Calculated properties

DFT-PBEsol predicts that Hf<sub>3</sub>ZrTi<sub>2</sub>Au<sub>3</sub>Cu<sub>3</sub> (Cmm2) (+2.4% [001] uniaxial strain, lateral dimensions fixed) has a density of states N(E) averaged over approximately E<sub>F</sub> ± 0.4 eV of 0.556 states/eV per atom, a ΔE vs. the undeformed cell of 6.117 meV per atom and a uniaxial stress σ (positive in tension) of 4.680 GPa. DFT-r2SCAN predicts that Pb<sub>4</sub>SnSTe<sub>4</sub> (R3m) has a m<sub>h</sub>* (harmonic average over directions) of 0.165 m₀.